DFT results

crystal	space group	functional	result
PrMo6Se8	R-3	r2SCAN meta-GGA	elastic stiffness C11 106 GPa; elastic stiffness C12 48.0 GPa; elastic stiffness C13 49.8 GPa; elastic stiffness C33 201 GPa; elastic stiffness C44 41.7 GPa; elastic stiffness C14 5.5 GPa
Ni₁₂GdB₆	Cmc2₁, No. 36	r2SCAN meta-GGA	mean Bader basin volume V_Bader of Gd 16.6 Å³; mean Bader basin volume V_Bader of Ni 10.5 Å³; mean Bader basin volume V_Bader of B 7.7 Å³